Within HSE06 on r2SCAN geometries, a Zn atom (bonded to 4 O; 3.24 Å from the defect) (the higher in coupling of 2 such) at an O vacancy with one H 2.2 Å away (charge -1; as H on metal; the missing O was bonded to 1 In and 3 Zn; the metals nearest to the vacant site are Zn at 1.6 Å, In at 1.9 Å, Zn at 2.1 Å, Zn at 2.2 Å and Zn at 3.2 Å) in amorphous indium-zinc oxide (1:3 In:Zn) (remark: such values missed their lab check; a learned potential made the glass; the structure isn't a minimum in HSE06; it may ionize in a larger cell; metals trap two of the electrons, and in HSE06 such forms are almost never as stable as charge +1) is found to have a ⁶⁷Zn NMR quadrupolar coupling parameter C_Q of -18.8 MHz.

Within HSE06 on r2SCAN geometries, a Zn atom (bonded to 3 O; to 4 O without the defect; 2.60 Å from the defect) at interstitial H (charge +1; as a hydroxyl; nearest metals In at 2.5 Å, Zn at 2.6 Å, In at 2.6 Å, Zn at 2.7 Å and Zn at 2.8 Å) in amorphous In-Ga-Zn oxide (In:Ga:Zn = 2:1:3) (remark: such values missed their lab check; a learned potential made the glass) is found to have a ⁶⁷Zn NMR quadrupolar coupling parameter C_Q of 49.4 MHz.